Simulation summary

Calculations on the (0001) facet of VGe2 (vanadium digermanide) [P6222] (10.9 Å film) with LDA (remark: doubtful) yield a vacuum work function of 4.52 eV.
Calculations on the (11-20) surface of ZnAl [R-3m] (7.2 Å film) with PBE+D3 yield a vacuum work function of 3.90 eV.